Simulation summary

compound & symmetry & method & theoretical bandgap energy [eV] \\
\hline
Nb$_2$CN & No. 123 & r2SCAN & 0.00 \\
Ba$_2$Ca$_7$B$_{18}$S$_{36}$ & No. 147 & HSE06 & 3.72 \\